r2SCAN+U predicts that Cr4O(PO4)2 (P21/c) has a shortest P–O distance of 1.51 Å and a shortest Cr–O distance of 1.98 Å.
r²SCAN gives Zr3Rh2Si3 (Cmcm) a shortest Rh–Si distance of 2.37 Å and a shortest Zr–Si distance of 2.74 Å.
r²SCAN gives Ti2TaZn2 (I4/mmm) a Zn–Zn nearest-neighbor distance of 2.62 Å, a shortest Ti–Zn distance of 2.79 Å and a Ta–Ta nearest-neighbor distance of 2.81 Å.
r²SCAN predicts that Cs2TlZn3F12 (R-3m) has a shortest Zn–F distance of 1.93 Å, a shortest Tl–F distance of 2.17 Å and a shortest Cs–F distance of 3.18 Å.